Q: What does r2SCAN molecular dynamics give for the recoil ejection of As from the surface of (110) face of In0.5Ga0.5As with no adsorbed species (kick 25° from the outward normal at a random open azimuth to the As atom, which has 2 As-In and 1 As-Ga bonds to the surface and is outermost, 1.46 nm² cell at 0 K, one trajectory after a recoil of 7.719 eV)?
A: The force on arsenic directed back towards the surface at 13.31 fs is 2.49 eV/Å, the force on arsenic directed back towards the surface at 26.93 fs is 3.22 eV/Å, the force on arsenic directed back towards the surface at 46.17 fs is 2.22 eV/Å, the force on arsenic directed back towards the surface at 65.87 fs is 1.15 eV/Å, the force on arsenic directed back towards the surface at 91.4 fs is 0.97 eV/Å and the force on arsenic directed back towards the surface at 119.95 fs is 0.80 eV/Å.